Ta4VMn5 (P4/mmm) | PET-OMat-S (machine-learned potential) | lowest optical phonon at the zone centre (negative if imaginary): 50.02 cm⁻¹
SrZn₂Al₅ (Immm) | MACE-MPA-0 (machine-learned potential) | lowest optical phonon at the zone centre (negative if imaginary): 74.15 cm⁻¹